{"formula": "tetragonal Au2CuLi", "sg": "P4/mmm, tetragonal", "xc": "DFT (r2SCAN)", "density of states at the Fermi energy [per eV per atom]": 0.25}
{"formula": "rhombohedral Ni7La2", "sg": "R-3m, rhombohedral", "xc": "DFT (r2SCAN)", "density of states at the Fermi energy [per eV per atom]": 0.66}
{"formula": "orthorhombic AuPtY", "sg": "Cmcm, orthorhombic", "xc": "DFT (r2SCAN)", "density of states at the Fermi energy [per eV per atom]": 0.49}
{"formula": "tetragonal PdMo2Nb3", "sg": "P4/mmm, tetragonal", "xc": "DFT (r2SCAN)", "density of states at the Fermi energy [per eV per atom]": 0.89}
{"formula": "hexagonal SnAuV4C2", "sg": "P-6m2, hexagonal", "xc": "DFT (r2SCAN)", "density of states at the Fermi energy [per eV per atom]": 0.58}
{"formula": "orthorhombic CuRh4Zr3", "sg": "Pmmm, orthorhombic", "xc": "DFT (r2SCAN)", "density of states at the Fermi energy [per eV per atom]": 0.34}
{"formula": "tetragonal Mn5B3", "sg": "I4/mcm, tetragonal", "xc": "DFT (r2SCAN)", "density of states at the Fermi energy [per eV per atom]": 0.39}
{"formula": "tetragonal AuIr3La2Sb4", "sg": "P-4m2, tetragonal", "xc": "DFT (r2SCAN)", "density of states at the Fermi energy [per eV per atom]": 0.42}